According to MS0, intermetallic La2Sc in Immm has a calculated electronic band gap of 0.00 eV.
At the HSE06 level, the (11-20) face of HfZr2TiN4 (hafnium zirconium titanium nitride) in P3m1 (film 6.2 angstroms in thickness) shows a calculated electronic band gap of 0.00 eV.
According to HSE06, intermetallic Nb3Ru in Cmcm has a calculated electronic band gap of 0.00 eV.
At the HSE06 level, the (001) surface of Hf2CrN3 in I4/mmm (13.1 Å film) shows a calculated electronic band gap of 0.00 eV.
At the GGA-PBEsol level, the (010) face of intermetallic MgLa2Co2 in C2/m (film 11.4 angstroms in thickness) shows a calculated electronic band gap of 0.00 eV.
According to r2SCAN+SOC, the (110) face of intermetallic Ta4WRu in P4/mmm (film 4.5 angstroms in thickness) has a calculated electronic band gap of 0.00 eV.
At the HSE06 level, the (100) face of intermetallic Fe3Al2 in Fdd2 (film 8.6 angstroms in thickness) shows a calculated electronic band gap of 0.00 eV.
At the HSE06 level, the (111) surface of CuSn2 in Fm-3m (11.1 Å film) shows a calculated electronic band gap of 0.00 eV.
At the rMS-RPBEl level, the (100) face of PdFeOTe in P4/nmm (film 5.8 angstroms in thickness) shows a calculated electronic band gap of 0.00 eV.
According to GGA-PBEsol, the (100) face of intermetallic ScMo5 in C2/m (film 4.8 angstroms in thickness) has a calculated electronic band gap of 0.00 eV.
According to r2SCAN+rVV10, the (10-10) face of intermetallic Sc3RuAl3Sn2 in P-62m (film 6.0 angstroms in thickness) has a calculated electronic band gap of 0.00 eV.
According to HSE06, the (010) face of Ba3Zn2P4 (barium zinc phosphide) in C2/m (film 8.6 angstroms in thickness) has a calculated electronic band gap of 0.60 eV.
At the LDA level, intermetallic BaSr4Ca in P4/mmm shows a calculated electronic band gap of 0.00 eV.
According to GW (G0W0@r2SCAN), KHO in P21/c has a calculated electronic band gap of 6.57 eV.
At the HISS level, the (100) face of NaMg2AlS4 (sodium magnesium aluminum sulfide) in I-42m (film 6.0 angstroms in thickness) shows a calculated electronic band gap of 3.37 eV.
According to HSE06, the (11-20) face of In4N3As in P3m1 (film 5.5 angstroms in thickness) has a calculated electronic band gap of 0.85 eV.